* Mn2IrRh2PtAl2 in P-4m2: AM05 net magnetic moment 1.1 μB per atom
* Fe4Ni8In3Ga in Pm-3m: r2SCAN density of states within about 0.4 eV of the Fermi level 0.800 states/eV per atom, spin polarisation near the Fermi level -49.34 %, largest spin moment on one atom 3.209 μB
* TiPtNiMg in F-43m: r2SCAN density of states within about 0.2 eV of the Fermi level 0.719 states/eV per atom, mean Fermi velocity 3.983 10⁵ m/s
* Sb3AlN2As2 in P3m1: r2SCAN formation energy 0.0 eV per atom
* Sn4PbHgSe6 in C2/m: LDA density of states within about 0.4 eV of the Fermi level 0.270 states/eV per atom
* C26H20N2O4Te4 in C2/c: optB88-vdW hole mass (harmonic mean over directions) 6.439 m_e
* CoCuBi in F-43m: PBEsol lowest optical phonon at the zone centre (negative if imaginary) 137.2 cm⁻¹
* Al4Ni3Ag in P-4m2, +0.8% [001] uniaxial strain: r2SCAN density of states within about 0.2 eV of the Fermi level 0.323 states/eV per atom, energy relative to the unstrained cell 0.405 meV/atom, uniaxial stress, positive in tension 1.282 GPa
* Ag2AlGaSTe3 in P1: r2SCAN hole mass (harmonic mean over directions) 0.294 m_e
* InB4Sb5 in Imm2: r2SCAN volume 21 Å³ per atom
* FeCo2Ni2Pt in Cm: r2SCAN volume 12 Å³ per atom
* MnCo4Ni4 in I4/mmm: r2SCAN (remark: without LO-TO splitting) highest zone-center phonon frequency 269 cm⁻¹
* Y3MnAl3Ga2 in P-62m, same cell size and shape as Y3MnAl3Si2: optPBE-vdW density of states within about 0.2 eV of the Fermi level 0.512 states/eV per atom, spin polarisation near the Fermi level -44.83 %, largest spin moment on one atom 2.550 μB
* LiVTe2 in P63/mmc: r2SCAN bulk modulus 51 GPa
* La2Pt3Cd3 in Amm2: r2SCAN volume 23 Å³ per atom
* AuAg6 in R-3m: LDA calculated band gap 0.0 eV